{"compound": "UAg2", "space_group": "Cmcm", "method": "SevenNet-0 (machine-learned potential)", "V/N [Å3/atom]": 22.8}
{"compound": "tetragonal Au2PtMg3", "space_group": "P4/mmm", "method": "LDA", "B_0 [GPa]": 117}
{"compound": "hexagonal AlNb2TiC2", "space_group": "P6_3/mmc", "system": "at the lattice parameters of TiMo2AlC2", "method": "PBEsol", "density of states within about 0.4 eV of the Fermi energy [states/eV per atom]": 0.261, "modulus of rigidity (Hill average) [GPa]": 170.2, "Young's modulus (Voigt–Reuss–Hill average) [GPa]": 424.2, "elastic constant C11 [GPa]": 498.6, "elastic constant C12 [GPa]": 169.5, "elastic constant C13 [GPa]": 180.5}
{"compound": "tetragonal Zn3S2Se", "space_group": "P-4m2", "method": "r2SCAN", "median photon energy of the optical transitions [eV]": 6.459}
{"compound": "monoclinic Fe4Pt3Co", "space_group": "C2/m", "method": "HSE06", "net spin moment [μB per atom]": 1.99}
{"compound": "trigonal W2VSe4Te2", "space_group": "P3m1", "system": "at the lattice parameters of TaW2Se4Te2", "method": "rVV10", "density of states within about 0.2 eV of the Fermi energy [states/eV per atom]": 0.219, "spin polarisation in the vicinity of the Fermi level [%]": -16.72, "max. atomic spin moment m_s [μ_B]": 0.866}
{"compound": "orthorhombic C2HgN2O2", "space_group": "Cmce", "system": "pressurized to 1.5 GPa", "method": "HSE06+D3", "distance from mercury to the furthest atom in its first coordination sphere [angstrom]": 2.022, "(V − V_0)/V_0 [%]": -8.166}
{"compound": "Zn4NiMnGa2", "space_group": "P4/mmm", "method": "HISS", "remark": "not the ground state", "calculated bandgap [eV]": 0.00}